Simulation summary

## Cu1 Ni1 O2 in C2/m, +1% biaxial strain parallel to (001)
r²SCAN+SOC results
remark: doubtful
computed band gap: 0.29 eV
lab value: Cu1 Ni1 O2 (phase not stated): band gap = 2.4 eV (sol-gel film, grain size 115 nm)